Computed values

[Mn(OH)$_2$(H$_2$O)$_3$] dissolved in water (distorted trigonal bipyramidal, sextet) was studied in ωB97M-V/SMD//B3LYP-D4 with no outer waters, where its HOMO energy equals -8.433 eV, its ε$_{LUMO}$ (orbital may be diffuse) equals 0.560 eV, its continuum solvation free energy ΔG$_{solv}$ equals -178.7 kJ/mol and its dipole moment equals 5.99 D. Within PBE0-D3(BJ)/SMD//B3LYP-D4 with no outer waters and a literature proton hydration energy, the reaction [Pt(OH)$_3$(H$_2$O)]⁻(aq) ⇌ [Pt(OH)$_4$]²⁻(aq) + H⁺(aq) (remark: the same calculation in ωB97M-V/SMD missed its lab check; the method's mean absolute error on like measurements is 4.1 log units) is found to have a −log₁₀ K$_a$ (T = 25 °C) of 13.4. Within RPBE, a single Ir adatom at an A step (with a square microfacet), with Mn in every second site of its edge, of Ir(111) (remark: the adatom is metastable, as it's lower once it enters or rearranges the surface; the added element's arrangement is assumed) is found to have an E$_{step}$ − E$_{terrace}$ (adatom at the lower step edge) of -1.244 eV. An Y$_{C}$ center in 4H-SiC (space group P6$_3$mc) (4H polytype, C k site, charge state +2, 1 unpaired electron, Y relaxed off-site) was studied in hybrid DFT (HSE06) (remark: from a small supercell, whose images affect the defect strongly), where its distance r(Y–Si) to the 3rd–4th nearest Si (counting atoms neighbouring Y or its initial position) equals 2.65 angstrom and its stretching constant k(Y–Si) for the 3rd–4th nearest Si among atoms neighboring Y or its starting site equals 8.5 eV/Å². Within r2SCAN+rVV10, the reaction O-H* + RuO4 → O-RuO3(OH)* on model native oxide of W: a-WO$_3$, 4.1 OH nm⁻² (1.46 nm² periodic slab model) (remark: not checked against measurements; one patch of a glass that a learned potential made; the product isn't quite the equation's) is found to have an adsorbed-product state energy with respect to the isolated reactants of 0.26 eV. A B$_{i}$ center in diamond-cubic Ge (space group Fd-3m) was studied in r2SCAN with HSE06 band edges (remark: a lower state may be missing; the guest may have taken a host atom's site; this method missed its lab check), where its upper limit of the stable charge-state range equals 1 e. Within HSE06 on r2SCAN geometries, an O atom (bonded to 1 In, 1 Ga and 1 Zn; 3.59 Å from the defect) at an O vacancy (charge +2; the missing O was bonded to 2 In and 1 Zn; nearest metals Zn at 2.4 Å, Zn at 2.8 Å, In at 2.9 Å, Ga at 3.9 Å and Zn at 4.0 Å) in low-density amorphous InGaZnO$_4$ (4.75 g/cm³) (remark: such values missed their lab check; a learned potential made the glass; includes a lasting rearrangement of the glass) is found to have a ¹⁷O QCC (C_Q) of 6.35 MHz. MoOCl$_4$ on (110)-oriented tetragonal MoSi$_2$ with a mixed Mo/Si terminating layer was studied in detailed balance with unit sticking on rev-vdW-DF2 (remark: this method missed its lab check on binding energies), where its log10 k$_{des}$(200 °C) in s⁻¹ equals -34.2, its log10 k$_{des}$(300 °C) in s⁻¹ equals -25.2 and its log10 k$_{des}$(400 °C) in s⁻¹ equals -18.9. Bis(ethylcyclopentadienyl)ruthenium adsorbed on a full inhibitor layer of butanethiol (bound by BuSH + OH* → C4H9S* + H2O; 3.0 per nm²), less one molecule per cell, on m-ZrO$_2$(-111) hydroxylated with 4.5 bridging OH nm⁻² (1.33 nm² supercell, gas pressure 10 Pa) was studied in transition-state theory on ωB97M-V//r2SCAN+rVV10 (remark: not checked against measurements; with estimated vibrations), where its log10 of the equilibrium site occupancy (fraction of sites) by the intact molecule at 250 °C, neglecting reactions equals -3.2. The reaction [C4H12NSi]* + Mo(cht)(CO)3 → [C4H12NSi]Mo(cht)(CO)2* + CO (Mo(cht)(CO)3 = tricarbonyl(cycloheptatriene)molybdenum) at a full inhibitor layer of bis(dimethylamino)dimethylsilane (bound by SiMe2(NMe2)2 + H* → SiC4H12N* + C2H7N; 1.8 per nm²), less one molecule per cell, on amorphous Al$_2$O$_3$ with 7.2 OH/nm² (1.11 nm² supercell, gas pressure 10 Pa) was studied in transition-state theory on HSE06-D3(BJ)//r2SCAN+rVV10 (remark: not checked against measurements; from a constrained structure, not a true saddle; one patch of a glass that a learned potential made; the constraint may raise the top; the slab has a lower form; with estimated vibrations), where its log10 of the rate constant from the adsorbed state in s⁻¹ at 250 °C equals -5.3. Within optB88-vdW//PBE0-D3(BJ), the gas-phase reaction AlH2(CH3CH(CH3)O) → AlH2 + CH3CH(CH3)O (remark: not checked against measurements) is found to have a Δ$_r$H(298 K) of 465.2 kJ/mol. One Ne atom in amorphous TiO2 (at one cell's lowest site, centred 2.58 Å from the nearest atom of the undisturbed glass, closest contact Ne to O 2.65 Å) was studied in r2SCAN+rVV10 (remark: not checked against measurements; a learned potential made the glass), where its energy of solution from the gas phase (negative if energetically favourable) equals -0.05 eV and its solution-energy zero-point correction ΔE$_{ZPE}$ equals 0.02 eV.